First-principles data

According to HSE12s, the (100) surface plane of tetragonal Cs2VCl4Br2 (I4/mmm) (11.0 Å film) has a calculated bandgap of 2.19 eV.
According to HISS, the (100) surface plane of orthorhombic GaAl2As3 (Pmn2_1) (4.0 Å film) has a calculated minimum direct energy gap of 2.961 eV.
At the DFT-HSE06 level, C substituting for N in Th2NAsO (P3m1) (1 in 6) shows a lattice constant a of 4.059 Å, a c of 6.952 Å, a doped-site bond distance d_avg, averaged over the 4 nearest neighbours of 2.469 Å and a relative change in mean atomic volume of 0.568 %.
At the DFT-PBEsol level, the (101) surface plane of tetragonal Ti2Ag (I4/mmm) (5.6 Å film) shows a density of states within about 0.2 eV of the Fermi energy of 1.511 states/eV per atom.
According to DFT-r2SCAN, the F_{O} defect (next to 4 Gd) in pyrochlore Gd2Ti2O7 (1 in 28) has a calculated width of the largest electronic gap close to EF of 2.960 eV and a calculated occupied-unoccupied gap of 0.155 eV. Measurements on undoped Gd2Ti2O7 (cubic pyrochlore, Fd-3m) find a band gap of 3.5 eV.
According to DFT-r2SCAN, a neutral Pt vacancy (next to 6 Pt and 6 Rh) in Rh3Pt5 (I4/mmm) (32-atom cell, Rh-rich) has a defect formation energy of 1.13 eV.
At the DFT-r2SCAN level, the neutral Pt_{Au} defect in orthorhombic Ca2PtAu (Amm2) (24-atom cell, from the pure elements) shows a defect formation energy of -0.24 eV.
According to DFT-PBEsol, the Pb_{Sn} defect (6-fold site) in hexagonal GdV6Sn6 (P6/mmm) (1 in 18) has a density of states within about 0.4 eV of the Fermi energy of 0.659 states/eV per atom, a degree of spin polarisation around EF of -6.04 %, a net μ_spin per cell of 20.8 μ_B and a highest spin magnetic moment among all atomic sites of 7.043 μ_B.
According to DFT-r2SCAN, the Ag_{Pd} defect (site 2 of 3) in hexagonal IrPd5 (P-6m2) (1 in 45) has a density of states within about 0.4 eV of the Fermi energy of 1.647 states/eV per atom.
According to DFT-PBEsol, the neutral V_{Se} defect (next to 3 Cd and 1 Hg) in monoclinic ordered Cd0.75Hg0.25Se0.5Te0.5 (Pm) (32-atom cell, from the pure elements) has a defect formation energy of 2.05 eV.
At the PET-OMat-S (machine-learned potential) level, Nb2Ni3Si Laves phase shows an E_f of -0.47 eV/atom.
According to DFT-PBEsol, the Sr_{K} defect in cubic K2Pt (Fm-3m) (1 in 16) has a substitutional energy of -1.01 eV.
According to MACE-MPA-0 (machine-learned potential), the neutral Fe_{As} defect in cubic Fe3As (Pm-3n) (32-atom cell, Fe-rich) has a defect formation energy of 0.12 eV.
According to r²SCAN+D3(BJ)-ATM, the neutral v_{Cu} defect (2-fold site) in vesignieite BaH2Cu3V2O10 (C2/m) (36-atom cell) (remark: not the ground state) has a calculated width of the largest electronic gap close to EF of 1.067 eV and a calculated occupied-unoccupied gap of 0.000 eV.
At the HISS level, monoclinic K2HOCl (P2_1/m) (remark: doubtful) shows a hole effective mass mh* harmonically averaged over directions of 3.015 m0.
At the MS0 level, the neutral V_{Se} defect (next to 3 In) in a sheet of InSe2 (24-atom cell) (remark: doubtful) shows a conduction band minimum below the vacuum level of 6.06 eV.
At the rVV10 level, monoclinic Ta2Mo2SSe6I (Pm) (close pair) (remark: doubtful: the average over energy may be far from the value at the Fermi level itself, and can even change the other way) shows a density of states within about 0.4 eV of the Fermi energy of 0.401 states/eV per atom.
At the DFT-r2SCAN level, orthorhombic VSnS3Se (Ima2) shows a net magnetic moment μ of 0.19 μ_B/atom.
At the SevenNet-0+D3(BJ) (machine-learned potential) level, the As_{S} defect (site 5 of 5) in trigonal ordered Mg0.375Zn0.625S0.625Te0.375 (P3m1) (1 in 15) shows a substitutional energy of 1.89 eV.
According to SCAN0, the Sb_{Bi} defect in rhombohedral LuBiO3 (R3c) (25% Sb) has a calculated width of the largest electronic gap close to EF of 5.266 eV and a calculated occupied-unoccupied gap of 5.266 eV.
At the rVV10 level, the (010) surface plane of monoclinic InAl2P3 (Cc) (17.8 Å film) (remark: doubtful: it includes the strain energy of another functional's geometry) shows a specific surface energy of 0.95 J m-2.
At the DFT-r2SCAN level, the neutral V_{Mg} defect (14-fold site) in hexagonal Mg4Zn3 (P6/mmm) (42-atom cell) shows a mean outward relaxation of the nearest neighbours around the defect of -0.047 Å and a maximum change in position of a host atom of 0.220 Å.
According to DFT (LDA), the Bi_{Sb} defect (site 2 of 2) in monoclinic SbS2 (C2/m) (1 in 12) has a calculated width of the largest electronic gap close to EF of 0.917 eV and a calculated occupied-unoccupied gap of 0.917 eV.
According to r²SCAN+rVV10, the (10-11) surface plane of rhombohedral Ta7Cr6 (R-3m) (12.6 Å film) has a specific surface energy of 3.57 J m-2.
At the PET-OMat-S (machine-learned potential) level, the (10-10) surface plane of trigonal Li3CeSb2 (P-3m1) (11.8 Å film) shows a specific surface energy of 0.84 J m-2.
According to HISS, the (110) surface of Zr8N3O2 (C2/m) (11.0 Å film) has a calculated bandgap of 0.00 eV.
At the PET-MAD-S 1.6+D3(BJ) (machine-learned potential) level, triclinic ordered Sn0.5Ge0.5Te0.5S1.5 (P1) shows a G_VRH of 12.85 GPa, an E_Hill of 32.23 GPa, a highest Γ-point phonon frequency of the simulation cell of 375.2 cm⁻¹, a formation energy referenced to the I-4 phases of SnGeS4 and SnGeTe4 of 8.872 meV per atom, an isotropic Poisson ratio (VRH) of 0.254 and a longitudinal wave speed cL in a polycrystal of 3.075 km/s.
According to DFT-PBEsol, the (110) surface plane of tetragonal Sr2Ca (I4/mmm) (14.5 Å film) has a work function of 2.57 eV.
According to DFT-r2SCAN, the neutral V_{Hf} defect in trigonal Hf3Zr3NiBi2 (P31m) (27-atom cell) has a maximum change in position of a host atom of 0.176 Å.
According to DFT-PBEsol, Ga substituting for Ge in Mn2Co3Ge (P-3m1) (1 in 6) has a lattice constant a of 3.987 Å, a c of 9.781 Å, a doped-site bond distance d_avg, averaged over the 8 nearest neighbours of 2.466 Å and a relative change in mean atomic volume of -0.162 %.
According to vdW-DF2, the (100) surface plane of tetragonal LaAgOSe (P4/nmm) (8.2 Å film) has a specific surface energy of 0.78 J m-2.
At the N12 level, the (110) surface plane of monoclinic Ag4CuAl3 (P2/m) (4.9 Å film) shows a work function of 4.16 eV.